1. gas-phase dissociative electron attachment e⁻ + Te(SiMe3)F → TeF⁻ + SiMe3: PBE0-D3(BJ)//ωB97X-D3(BJ) (remark: not checked against measurements) E_th (thermochemical, 0 K) 0.72 eV
2. SiO2 on the polar planes of SiC (4H polytype, model 3), Si atom (bonded to 4 O at 1.61 to 1.62 Å; 5.6 Å into the amorphous SiO2 from the interface at the C face (000-1) of 4H-SiC) in a stack: PBEsol ΔSCF on HSE06 geometries (remark: atoms' shifts narrowly missed their lab check; one small model of the interface; the frozen core made Si's shifts 12% too large in test molecules; includes this model's interface dipole) Si 2p BE shift (reference: mean peak position inside the 4H-SiC) 2.85 eV, initial-state component of the Si 2p BE shift (vs. mean BE inside the 4H-SiC) 1.23 eV, final-state contribution to the Si 2p core-level shift relative to the mean line inside the 4H-SiC 1.62 eV
3. gas-phase dissociative ionization e⁻ + CH2=NH → CH2⁺ + NH + 2 e⁻, parent molecule: methanimine: r2SCAN-D4//ωB97X-D3(BJ) E_th (thermochemical, 0 K) 16.91 eV
4. CH3C(O)O* → CH2C(O)O* + H* on Ir(111): harmonic transition-state theory on RPBE//rev-vdW-DF2 log10 of the forward rate constant in s⁻¹ at 200 °C -4.1, log10 of the forward rate constant in s⁻¹ at 300 °C -1.2, log10 of the forward rate constant in s⁻¹ at 400 °C 0.8, log10 of the backward rate constant in site⁻¹ s⁻¹ at 300 °C and unit coverages 5.9
5. nickel monosilicide (Pnma), unsupported (010) film with a thickness of 1.17 nm, made, 7 atomic layers, with 3.5 N atoms/nm² adsorbed in an ordered layer on the top face, 300 K, current along [001]: RPBE on rescaled r2SCAN geometries (remark: not checked against measurements) ballistic conductance per unit width G/W 4.32 G₀/nm, ballistic conductance normalised to cross-sectional area 0.282 ×10¹⁵ S/m², bulk-normalized ballistic conductance per area 0.576, σ/σ_bulk in the constant relaxation time approximation with τ = τ_bulk 0.296, fraction of the adsorbate-free film's ballistic conductance along the same lattice direction 0.635
6. rhodium metal (Fm-3m), In_Rh at the 1/2⟨110⟩ edge dislocation, Burgers vector 1/2⟨110⟩, line along ⟨112⟩, glide plane (111), one defect per 9.3 Å of line: RPBE on PBEsol geometries (remark: the same calculation in r2SCAN missed its lab check in other metals) dislocation binding energy E_b (E_b > 0 means attraction) 0.65 eV
7. a-HfO2 slab with 6.7 surface OH per nm², reaction O-H* + HfCp2Me2 → O-Hf(C5H5)2Me* + CH4 (HfCp2Me2 = bis(cyclopentadienyl)dimethylhafnium) at a full inhibitor layer of trimethoxy(propyl)silane (bound by Si(nPr)(OMe)3 + H* → SiC5H13O2* + CH4O; 2.5 per nm²), 1.19 nm² cell, gas at 10 Pa: transition-state theory on ωB97M-V//r2SCAN+rVV10 (remark: not checked against measurements; from a constrained structure, not a true saddle; one patch of a glass that a learned potential made; the final products' energy is unknown; with estimated vibrations) log10 of the net rate per site in s⁻¹ at 150 °C, ignoring competing reactions -40.8, log10 of the net rate per site in s⁻¹ at 250 °C, ignoring competing reactions -33.5, log10 of the net rate per site in s⁻¹ at 350 °C, ignoring competing reactions -28.5
8. L12 Zr3In, r2SCAN structure: r2SCAN + Boltzmann transport with a constant mean free path (remark: this method missed its lab check) weak-field ordinary Hall coefficient at 295 K 3.67 ×10⁻¹⁰ m³/C
9. free-standing (100) film of 6 cation layers cut from body-centred tetragonal (P42/mnm) AlN, indexed on a 5.3 × 5.3 × 3.1 Å cell, bare: PBEsol on r2SCAN+rVV10 geometries (remark: not checked against measurements) surface formation energy (mean of both faces) 1.7 J/m2, energy referenced to the bulk hexagonal wurtzite (P63mc) crystal 364.8 meV per cation, energy of the crystal that it was cut from relative to the bulk wurtzite (P63mc) phase 76.8 meV per cation, size of the vacuum-level shift from one face to the other 0.00 eV
10. SiHCl* → SiH* + Cl* on Ni(111): r2SCAN+rVV10//rev-vdW-DF2 (remark: the same calculation in rev-vdW-DF2 missed its lab check) energy barrier for the surface reaction from the adsorbed initial state 0.08 eV
11. the reaction Mo(C2H5)F* → Mo(C2H5)* + F* on Mo(110): harmonic transition-state theory on optB88-vdW//rev-vdW-DF2 (remark: the same calculation in rev-vdW-DF2 missed its lab check on barriers) log10 of the forward rate constant in s⁻¹ at 200 °C 5.6, log10 of the forward rate constant in s⁻¹ at 300 °C 6.8, log10 of the forward rate constant in s⁻¹ at 400 °C 7.7, log10 of the backward rate constant in site⁻¹ s⁻¹ at 300 °C and unit coverages 11.2
12. elementary step AlH2Cl* → AlH2* + Cl* at the Al/Ir-terminated (110) surface of IrAl: harmonic transition-state theory on rev-vdW-DF2 (remark: this method missed its lab check on barriers; a bond is so stretched that an adsorbate may be little more than its pieces) log10 of the forward rate constant in s⁻¹ at 200 °C 3.3, log10 of the forward rate constant in s⁻¹ at 300 °C 4.9, log10 of the forward rate constant in s⁻¹ at 400 °C 6.0, log10 of the backward rate constant in site⁻¹ s⁻¹ at 300 °C and unit coverages 11.9
13. amorphous In-Ga-Zn oxide (In:Ga:Zn = 4:1:1), H atom (neighbours In at 1.83 Å (which has 4 O), Zn at 2.11 Å (4 O); nearest O at 2.58 and 2.59 Å) at interstitial H (charge -1; as H on metal; nearest metals In at 1.8 Å, Zn at 2.1 Å, In at 2.6 Å, Zn at 2.8 Å and In at 3.0 Å): HSE06 on r2SCAN geometries (remark: such values missed their lab check, which had only other elements; a learned potential made the glass; usually not the lowest form at this charge) electric quadrupole coupling constant C_Q of the ²H nucleus 0.051 MHz, η_Q 0.13
14. bare Ru(0001), reaction RuCpEt(CO)2 → C9H9O2Ru* + H* (by C-H scission; RuCpEt(CO)2 = dicarbonyl(cyclopentadienyl)(ethyl)ruthenium) at a full inhibitor layer of butanethiol (bound by BuSH → C4H9S* + ½ H2; 5.7 per nm²), 1.57 nm² cell, gas at 10 Pa: transition-state theory on r2SCAN+rVV10 (remark: not checked against measurements; from a constrained structure, not a true saddle; the final products' energy is unknown; the inhibitors move aside, over an unknown barrier; with estimated vibrations) log10 of the net rate per site in s⁻¹ at 150 °C, ignoring competing reactions -57.7, log10 of the net rate per site in s⁻¹ at 250 °C, ignoring competing reactions -47.3, log10 of the net rate per site in s⁻¹ at 350 °C, ignoring competing reactions -40.2
15. wurtzite gallium(III) nitride, Ag_i migration, path: the lowest for long-range travel within one plane, charge +1: HSE06 (remark: a rival form or path lies close; not checked against measurements) volume of migration, defined as +∂E_m/∂p 0.1 Å³, dE_m/dε for in-plane biaxial strain, (001) plane (ε > 0 in tension) -58 meV/%, smallest signed change in migration barrier per unit tensile strain over all orientations, uniaxial stress along [100] -25 meV/%, (∂E_m/∂ε)_max over orientations, uniaxial stress along [100], tension positive -9 meV/%
16. a-SiO2 slab with 4.1 surface OH per nm², reaction OH* + MeSO3H → O3SMe* + H2O (MeSO3H = methanesulfonic acid), 1.45 nm² cell: optB88-vdW//r2SCAN+rVV10 (remark: not checked against measurements; one patch of a glass that a learned potential made; the slab has a lower form) reaction energy with the products still adsorbed, referenced to the separated reactants -0.83 eV, reaction energy including product desorption, relative to the separated reactants -0.44 eV, by-product desorption energy 0.39 eV
17. β-Ga2O3 (C2/m), C on O's site, charge +1, spin 1/2, on the O site with 3 Ga at a mean 1.87 Å, about Cs symmetry, nucleus: Ga with 5 O at 1.91 to 2.10 Å and 1 C at 2.27 Å, 2.27 Å from the atom with the most spin: HSE06 (remark: this charge is never the stable one) Voronoi spin population of the atom 0.075 electrons, spin-up minus spin-down s occupation in the atom's PAW sphere 0.013 electrons, PAW-sphere p spin population of the atom 0.033 electrons, d-orbital spin population in the atom's PAW sphere 0.023 electrons
18. gas-phase dissociative electron attachment e⁻ + GeHMeCl → GeHMe + Cl⁻: PBE0-D3(BJ)//ωB97X-D3(BJ) (remark: not checked against measurements) E_th (thermochemical, 0 K) -0.30 eV
19. C5H7O2* (acac) → CH3C(O)CHC(CH2)O* + H* on mixed Al/Co-terminated CoAl(110), acac: acetylacetonate: RPBE//rev-vdW-DF2 energy barrier for the surface reaction from the adsorbed initial state 0.73 eV
20. Pca2_1 ZrO2 (111) slab in vacuum (3 cation layers), polar axis c, with 1 × (OH⁻ added on the positive face and H⁺ added on the negative face) per 46 Å² cell: one-shot HSE06 on r2SCAN+rVV10 orbitals and geometries (remark: this method missed its lab check; sensitive to the arrangement of H; the k-mesh can miss a band edge) ionization energy from the bulk VBM at the positive polar surface 7.66 eV, ionization energy from the bulk VBM at the negative polar surface 7.32 eV
21. the gas-phase dissociation NFCl2 → NFCl + Cl: r2SCAN-D4//ωB97X-D3(BJ) (remark: not checked against measurements) BDE at 0 K 1.40 eV
22. fluorine-passivated α-Al2O3(0001) with 15.3 fluorine atoms per nm², ligand transfer F* + TiCl4 → Cl* + TiFCl3, which hands Cl to a top Al atom (originally bonded to 3 O and 3 F), 1.37 nm² cell: ωB97M-V//r2SCAN+rVV10 (remark: not checked against measurements; a surface atom is also pulled from its site; the product has a lower form) reaction energy at infinite separation of both reactants and products 2.80 eV, E_des of the gaseous product 1.48 eV
23. low-density amorphous InGaZnO4 (4.75 g/cm³), O atom (neighbours Zn at 1.85 Å (which has 3 O), Ga at 1.90 Å (4 O), In at 2.12 Å (3 O); 2.68 Å from the defect) at an O vacancy (charge 0; the missing O was bonded to 2 In and 1 Zn; nearest metals In at 2.1 Å, In at 2.2 Å, Zn at 2.5 Å, Zn at 2.8 Å and Zn at 3.6 Å): LAK on r2SCAN geometries (remark: such values missed their lab check; a learned potential made the glass) ¹⁷O quadrupolar coupling constant C_Q 4.48 MHz, η_Q 0.78
24. cyclo[CH2CH2CHCHCH]* decomposition to adsorbed cyclopentadiene and adsorbed atomic hydrogen on Al-terminated Al3Ta(110): r2SCAN+rVV10//rev-vdW-DF2 (remark: not checked against measurements) ΔE_r (each adsorbed species calculated separately) 0.91 eV
25. transition state for diffusion of O into the Al-terminated γ-TiAl(110) surface, indices of the four-atom cell, the most weakly bound atom of an adsorbed layer of 4.4 O atoms/nm² (3 per cell), with the others left on the surface, between its most stable site on the surface and that up to 2.15 Å deep: rev-vdW-DF2 largest atomic displacement in the host lattice caused by all the cell's oxygen atoms together 0.63 Å, total host strain energy E_strain from all O atoms in the cell 1.38 eV
26. elementary step SiClF* + * → SiCl* + F* on tetragonal WSi2(112) with Si termination: rev-vdW-DF2 (remark: not checked against measurements) ΔE_r (each adsorbed species calculated separately) -0.22 eV
27. a-SiO2 film with Ru(0001) top and bottom electrodes and 1.1 × 10¹⁴ extra O atoms/cm², interface 1: r2SCAN (remark: one small model of the interface) density per area of Ru–O bonds joining the electrode to the oxide 3.2 per nm², average Ru-O bond length across the metal gate/oxide interface 2.11 Å
28. the gas-phase dissociative electron attachment e⁻ + MnOF → MnO + F⁻: PBE0-D3(BJ)//ωB97X-D3(BJ) (remark: not checked against measurements) E_th (thermochemical, 0 K) 1.50 eV
29. nickel–selenium neutral-atom pair in isolation, lowest electronic state found, classical scattering by the repulsive part of the potential, Se striking Ni at rest, by laboratory energy: scalar-relativistic r2SCAN (remark: not checked against measurements) S_n at 235 eV 410 eV Å², S_n at 704 eV 794 eV Å², S_n at 2345 eV 1460 eV Å², S_n at 7036 eV 2220 eV Å²
30. gas-phase reaction Bi(NH2)⁻ → Bi + NH2⁻: ωB97M-V//ωB97X-D3(BJ) (remark: not checked against measurements) energy of dissociation at 0 K 2.41 eV
31. diamond cubic silicon, N at an interstitial site paired with a Sb substitutional (N_i–Sb_Si), charge +1, spin 1/2, about Cs symmetry, nucleus: Si with 4 Si at 2.34 to 2.36 Å, 5.7 Å from the atom with the most spin, mean of 2 alike: r2SCAN on HSE06 geometries (remark: sensitive to the k-mesh; the isotropic part lacks core polarization) isotropic hyperfine interaction with the ²⁹Si nucleus -11.7 MHz, A_dip(²⁹Si) (A∥ = A_iso + 2A_dip) -1.19 MHz
32. gas-phase dissociative ionization e⁻ + Nb(NEt2) → Nb + NEt2⁺ (rearranged) + 2 e⁻: r2SCAN-D4//ωB97X-D3(BJ) (remark: not checked against measurements) E_th (thermochemical, 0 K) 8.55 eV